Computed values

We ran HSEsol on scheelite-type RbTcO4 (I41/a) and found that its calculated direct band gap is 5.14 eV, its calculated band gap including spin-orbit coupling is 5.14 eV, its density is 3.72 g cm⁻³ and its formation energy ΔE_cp relative to the most competing phases is -160 meV per atom. We ran r2SCAN on Zr2CoCuSn2 (P3m1) and found that its density is 8.04 g cm⁻³, its formation energy ΔE_cp relative to the most competing phases is -17 meV per atom, its atomisation energy per atom is 4.89 eV per atom and its DOS(E_F) is 0.08 per eV per atom. We ran the study of doping limits (r²SCAN, against HSE06's band edges) on LiAlTe2 (lithium aluminum telluride) (Pna21) and found that its n-type doping limit below the conduction band minimum is 0.85 eV, its p-type Fermi-level pinning energy above the valence-band maximum is 0.35 eV and its max(n-type doping limit below CBM, p-type doping limit above VBM) is 0.85 eV. We ran r2SCAN on Ta3SiN (Cmcm) and found that its equilibrium crystal shape (ECS) elongation is 1.48, its flatness of the equilibrium crystal shape is 1.03, its fractional area of the dominant set of symmetry-equivalent faces on the Wulff polyhedron is 66 %, its ⟨γ⟩_Wulff is 1.888 J m-2, its E_f of a 5 nm nanoparticle is -0.613 eV per atom and its sphericity of the Wulff shape is 0.86. When MgNiO2 (I41/amd) is calculated with r²SCAN+U, the volume is 9.2 Å³/atom. When Ta3NbC4 (Cmmm) is calculated with r2SCAN, the density is 12.74 g cm⁻³, the formation energy ΔE_cp relative to the most competing phases is 9 meV per atom, the atomisation energy per atom is 8.27 eV per atom and the DOS(E_F) is 0.31 per eV per atom. When Na7Sr8Mn8AgH48 (Cm) is calculated with r2SCAN, the bulk modulus is 36 GPa. When BaBi2F8 (C2/m) is calculated with r²SCAN+rVV10, the net spin moment is 0.00 μ_B/atom. When Gd6Zn23 (Fm-3m) is calculated with r²SCAN+rVV10, the highest magnetic moment on any atom is 7.19 μ_B, the J_s is 0.00 T, the absolute DOS spin polarization at E_F is 0.00 % and the energy gain of the FM state over the most stable alternative spin configuration is -30 meV per magnetic atom. When the (110) face of BaZn (Pm-3m) is calculated with r2SCAN, the electron work function is 2.47 eV. When BaMg11Hg (C2/m) is calculated with r²SCAN+rVV10, the bulk modulus is 37 GPa. When Ba3SeO6 (R-3) is calculated with r²SCAN+rVV10, the G is 26 GPa and the Young's modulus E is 73 GPa. When ZnBe2Se3 (Cc) is calculated with HSE06, the volume is 18.9 Å³/atom. When PdSi15C16 (I-42m) is calculated with r2SCAN, the enthalpy of formation is -0.13 eV per atom. We ran r2SCAN on WIr31 (Pm-3m) (nonmagnetic calculation) and found that its density is 22.38 g cm⁻³, its atomisation energy per atom is 7.18 eV per atom and its DOS(E_F) is 0.919 per eV per atom. We ran r2SCAN on Li2BrCl (R-3m) and found that its net spin moment is 0.00 μ_B/atom. We ran r²SCANh on Li16Tl15Zn16NiS32 (P1) (remark: the magnetic order is undecided) and found that its highest magnetic moment on any atom is 0.94 μ_B and its J_s is 0.01 T. We ran r²SCAN+rVV10 on URuSb2 (P4/nmm) and found that its density is 10.76 g cm⁻³, its formation energy ΔE_cp relative to the most competing phases is -18 meV per atom, its atomisation energy per atom is 5.07 eV per atom and its DOS(E_F) is 0.71 per eV per atom. We ran r²SCAN+rVV10 on the (100) face of AlHf3N4 (Pm-3m) and found that its γ_surf is 1.65 J m-2. When Sr4Ca3CdCo4(PO4)8 (P1) is calculated with r²SCAN+U, the highest magnetic moment on any atom is 2.58 μ_B, the J_s is 0.00 T and the energy gain of the FM state over the most stable alternative spin configuration is -2 meV per magnetic atom. We ran r²SCAN+U on NaFe3O5 (Pnnm) and found that its bulk modulus is 133 GPa. We ran the study of a defect in HSE06 (with r²SCAN's lattice and size correction) on a N_i center in HoTa3O9 (P21/m) (remark: 4f levels left out) and found that its depth of the defect donor level from the conduction band edge (HSE06 hybrid functional) is 2.27 eV, its acceptor transition level of the defect above the valence band maximum (HSE06) is 3.28 eV and its HSE06 ionization energy of the deepest defect level, measured from the nearer band edge is 2.46 eV. We ran r2SCAN on Na2B2Se7 (C2/c) and found that its net spin moment is 0.00 μ_B/atom. When Y4GaSe3 (Pm-3m) is calculated with r²SCAN+rVV10, the calculated band gap E_g is 0.00 eV.